Computed values

r²SCAN+rVV10 run on Ra-Ca-Bi compound RaCa5Bi4 [P-3m1, #164] finished: density = 5.48 g/cm³, energy above competing phases = 15 meV/atom, cohesive energy = 3.35 eV/atom
GGA-PBE run on Ca-W-Ir compound CaW7Ir2 [P4/mmm, #123] finished: density = 16.59 g/cm³, energy above competing phases = 114 meV/atom, cohesive energy = 7.56 eV/atom, states at Fermi level = 0.48 per eV per atom
r²SCAN+rVV10 run on GdPt2Cu3 [R3m] (remark: the magnetic order is undecided) finished: largest atomic moment = 7.03 μB, magnetisation = 0.91 T, size of the spin polarisation at Fermi level = 20 %, lead of parallel spins over the best other order = 3 meV per magnetic atom
r²SCAN run on beryllium molybdate (BeMoO4) [P63, #173] finished: formation energy = -2.36 eV/atom
GGA-PBE run on potassium zirconium selenide (K2ZrSe3) [C2/m, #12] finished: volume = 29.4 Å³/atom
r²SCAN+U+rVV10 run on iron tellurate (Fe2TeO6) [P21, #4] finished: density = 5.80 g/cm³, energy above competing phases = 51 meV/atom
r²SCAN run on wurtzite CrN [P63mc] finished: largest atomic moment = 1.98 μB, magnetisation = 0.00 T, size of the spin polarisation at Fermi level = 0.0 %, lead of parallel spins over the best other order = -15 meV per magnetic atom; vs expt.: CrN (phase not stated): ordered moment 2.36 μB (for Cr, 4.2 K, low-temperature distorted phase, neutron diffraction)
r²SCAN run on Gd-Au-Bi compound Gd4AuBi3 [Pm-3m, #221] finished: density = 9.63 g/cm³, energy above competing phases = 115 meV/atom, cohesive energy = 4.22 eV/atom, states at Fermi level = 0.26 per eV per atom
r²SCAN run on PdCu4 [I4/m] finished: bulk modulus = 168 GPa
GGA-PBE run on scandium chromium iron boride (ScCrFeB6) [Imm2, #44] finished: formation energy = -0.52 eV/atom
r²SCAN run on Tl3ScF6 [P21/c] finished: theoretical band gap = 4.35 eV
r²SCAN run on protactinium nickel silicide (PaNiSi) [P63/mmc, #194] finished: volume = 17.7 Å³/atom